DFT results

RPBE gives a silicon dangling bond back-bonded to three silicon atoms near the interface of HfO2 with Si(001) (0.7 Å into the Si from interface 2, the lower (001) face of Si against HfO2, total charge 0, reaction: Si-F + H2O → Si-OH + HF) (remark: one path at one site in one model; an end point may not be fully relaxed; the path dips below its start; not checked against measurements) a ΔEIS relative to a lone neutral passivated DB and H2O gas of 0.09 eV. PBEsol ΔSCF on r2SCAN geometries predicts that a Si atom (bonded to 3 O at 1.63 to 1.65 Å and 1 Si at 2.41 Å; 1.5 Å from the defect's centre; 3.0 Å into the amorphous SiO2 from the electrode's outer plane) at an O vacancy (3.9 Å into the amorphous SiO2 from the electrode's outer plane) in a stack of amorphous SiO2 capacitor with TaN(001) electrodes and 4.0 excess O atoms per nm² (remark: atoms' shifts narrowly missed their lab check; one small model of the interface; the oxide's binding energies are probably too high) has a Si 2p BE (vs. EF, calibrated to one measured line) of 102.38 eV. r2SCAN predicts that a Ga atom (bonded to 5 O; 3.38 Å from the defect) at an O vacancy with one H 4.0 Å away (charge +1; as H on metal; the missing O was bonded to 3 Ga; the metals nearest to the vacant site are Ga at 1.7 Å, Ga at 2.1 Å, Ga at 2.4 Å, Ga at 3.0 Å and Ga at 3.4 Å) in amorphous Ga-Zn oxide (Ga:Zn = 5:1) (remark: not checked against measurements; a learned potential made the glass; includes a lasting rearrangement of the glass; without the cell's charged background, about 0.2 eV higher per unit of positive charge; with the core hole its sign may differ) has an initial-state Ga 1s core-level binding energy shift relative to the Ga average in the defect-free film of -0.22 eV and an initial-state Ga 1s core-level binding energy shift relative to the same atom in the defect-free structure of 0.01 eV. PBEsol at r2SCAN's lattice predicts that the Si_C-Si_C complex in 4H-silicon carbide (4H polytype, charge +1, Cs symmetry, local vibrational mode: the 2nd highest of 3, in a phonon gap) (remark: its lab check passed, but had no case like this) has a mode frequency (harmonic) of 643 cm-1. HSE06 ΔSCF on r2SCAN+rVV10 geometries predicts that a C atom (bonded to 3 H and Al; C-Al 1.94 Å) of intact adsorbed AlMe3 on a-HfO2 (6.7 F/nm²) (θ = 0.84 nm⁻²) (remark: its lab check passed, but had no case like this; one small patch, and a learned potential made the glass; the surface is metastable, as it has a lower form) has a C 1s BE (vs. E_vac of the adsorbate-free surface, one-point calibration to experiment) of 288.33 eV. HSE06-D3(BJ)//r2SCAN+rVV10 gives the reaction GaCl3(g) → GaCl2* + Cl* (dissociative adsorption; GaCl2 goes to the P atom and Cl to the In atom) at two top atoms that face each other across a trough (bare In and bare P) on clean InP(110) (1.47 nm² cell) (remark: not checked against measurements) a pre-reaction adsorption energy, negative when bound of -2.71 eV and a reaction energy for the lowest-energy site found, from separated reactants to product of -1.02 eV. r2SCAN predicts that Ir on Si's site in WSi2 in I4/mmm has a partial charge on iridium from Bader analysis of -1.33 e, an Ir magnetic moment of 0 Bohr magnetons, a relaxation volume of 5.9 Å^3, a closest Ir-Si contact of 2.48 angstrom and a closest Ir-W contact of 2.63 angstrom. r2SCAN + harmonic transition-state theory gives a regular Hf-O bond near the interface of the (100) face of orthorhombic Hf0.5Zr0.5O2 on amorphous Al2O3 (0.0 Å into the amorphous Al2O3 from interface 1, total charge 0, reaction: among the atoms of Hf-O + H2, a step that breaks Hf-O and H-H and forms Zr-H, Al-H and O-H) (remark: one path at one site in one model; a more direct path may be much lower; more than one step, with one saddle converged; only H's modes are counted; no tunnelling; not checked against measurements) a forward-rate isotope ratio, H over D, at T = 125 °C of 0.8, a forward-rate isotope ratio, H over D, at T = 400 °C of 1.1, a factor by which the reverse reaction is faster with hydrogen than with deuterium at 125 °C of 1.5 and a factor by which the reverse reaction is faster with hydrogen than with deuterium at 400 °C of 1.4.